| Crystal | Theory | Remark | Minimum adatom–Mo distance at the TS of the lowest-barrier hop [angstrom] | Height above the topmost atom of the clean surface at the saddle point of the lowest-barrier hop [angstrom] | Bader charge at the saddle point of the lowest-barrier hop [e] | Size of the adatom's Hirshfeld spin moment at the activated state of the easiest hop [μ_B] |
|---|---|---|---|---|---|---|
| a single Mo adatom on Mo(110) with Cr in a quarter of its top layer | PBEsol | the added element's arrangement is assumed | 2.30 | 1.80 | -0.06 | 0.01 |